Simulation summary

Calculations on a surface Ti atom (bonded to 8 Si, and to O of the adsorbate; level with the adsorbate-free surface's top heavy atom; one of 2 alike) beside intact adsorbed HCOOH on clean C54-TiSi₂(001) (areal coverage of 0.64 per square nanometer) with PBEsol ΔSCF on r2SCAN+rVV10 geometries (remark: its lab check passed, but had no case like this; the thin slab distorts; the surface is metastable, as it has a lower form) yield a titanium 2p3/2 core-electron binding energy shift (ΔCEBE) from the same level in the substrate of 0.51 eV.